Computed values

* CuAu(101) coating on MoN(10−10) (δ-MoN type): r2SCAN+rVV10 work of separation W_sep 1.90 J/m2, min(W_sep, 2γ_metal) 1.90 J/m2, Young–Dupré contact angle 69 °, interlayer distance at the interface 1.87 Å
* hexagonal NbN(10-10)/SnO2(110): r2SCAN+rVV10 (remark: this method failed a lab check: work of separation) work of separation W_sep 1.38 J/m2
* Ni(111)/AlInN2(010) [wurtzite (10-10)]: r2SCAN+rVV10 (remark: this method failed a lab check: work of separation) work of separation W_sep 2.61 J/m2
* BaO2(001)/NaMgF3(010): r2SCAN+rVV10 work of separation W_sep 1.08 J/m2, minimum distance across the interface d_min 2.06 Å, interface dipole Δ -0.63 eV